formula, space group, functional, calculated band gap [eV]
monoclinic La₃Au₇Si₄ (lanthanum gold silicide), "C2/m, no. 12", HSE06, 0.00
C8H12BrNO3, P1, HSE06, 4.54
triclinic C₁₈H₂₄CuN₆O₆, "P1̄, no. 2", HSE06, 3.52
tetragonal CrPd₉Bi₂ intermetallic, "P4/mmm, no. 123", HSE06, 0.00